First-principles data

r2SCAN+rVV10 gives ClK₃O in Pnma a maximum phonon frequency of 350 cm^-1, a highest longitudinal-optic mode frequency at the Brillouin zone centre of 350 cm^-1, a mean vibrational frequency of 142 cm^-1, a first-moment Debye temperature of 273 K, a maximum phonon gap of 32 cm^-1 and a zero-point vibrational energy of 26.5 meV/atom.

r2SCAN+rVV10 predicts that C₃H₅AgOS₂ in P2₁/c has a maximum phonon frequency of 3148 cm^-1, a mean vibrational frequency of 983 cm^-1, a first-moment Debye temperature of 1885 K, a maximum phonon gap of 1513 cm^-1, a zero-point vibrational energy of 182.8 meV/atom and a constant-volume specific heat (Cv, 298 K) of 0.626 kJ/(kg K).

r2SCAN+rVV10 gives Se2O5 in P21/c a maximum phonon frequency of 1030 cm^-1, a highest longitudinal-optic mode frequency at the Brillouin zone centre of 1030 cm^-1, a mean vibrational frequency of 379 cm^-1, a first-moment Debye temperature of 727 K, a maximum phonon gap of 137 cm^-1 and a zero-point vibrational energy of 70.4 meV/atom.

r2SCAN+rVV10 gives AgP₂Se₆V in P1 a maximum phonon frequency of 498 cm^-1, a mean vibrational frequency of 186 cm^-1, a first-moment Debye temperature of 356 K, a maximum phonon gap of 102 cm^-1, a zero-point vibrational energy of 34.5 meV/atom and a constant-volume specific heat (Cv, 298 K) of 0.328 kJ/(kg K).